{"compound": "InAl₂PdRh₂Zr₃", "space_group": "Amm2, orthorhombic", "method": "MS-PBEl", "ΔEf [eV per atom]": -0.85}
{"compound": "Ga₂Ca₃O₆", "space_group": "I4/mmm, tetragonal", "method": "TM", "remark": "doubtful: it includes the strain energy of another functional's geometry", "ΔEf [eV per atom]": -2.54}
{"compound": "Sc₂LaNO₂", "space_group": "P3̄m1, trigonal", "method": "MS0", "remark": "doubtful: it includes the strain energy of another functional's geometry", "ΔEf [eV per atom]": -2.77}
{"compound": "Na2CdSiSe2S2", "space_group": "C2", "method": "DFT-r2SCAN", "ΔEf [eV per atom]": -0.99}
{"compound": "BaSn3", "space_group": "I4/mmm", "method": "MACE-MPA-0 (machine-learned potential)", "ΔEf [eV per atom]": -0.43, "observed": "BaSn3 (P63/mmc): formation enthalpy -46.5 kcal/mol (298 K)"}
{"compound": "TiTaVNbO8", "space_group": "Pmm2", "method": "DFT-PBEsol", "ΔEf [eV per atom]": -2.66}
{"compound": "Sc5Ir4In", "space_group": "P4/mmm", "method": "vdW-DF3-opt1", "ΔEf [eV per atom]": -0.96}
{"compound": "AuSr₂", "space_group": "Pnnm, orthorhombic", "method": "DFT-HSE06", "remark": "doubtful: it includes the strain energy of another functional's geometry", "ΔEf [eV per atom]": -0.52}
{"compound": "Bi₈Pt₄Pd₃Ni", "space_group": "P3̄m1, trigonal", "method": "DFT-r2SCAN", "ΔEf [eV per atom]": -0.25}
{"compound": "NbTa₂Zn₃F₁₈", "space_group": "Immm, orthorhombic", "method": "DFT-PBEsol", "ΔEf [eV per atom]": -2.67}
{"compound": "Ti₂TaC₃", "space_group": "P3̄m1, trigonal", "method": "OFR2", "remark": "doubtful: it includes the strain energy of another functional's geometry", "ΔEf [eV per atom]": -0.97}
{"compound": "NiRhPd₃", "space_group": "Cm, monoclinic", "method": "SevenNet-l3i5 (machine-learned potential)", "ΔEf [eV per atom]": 0.08}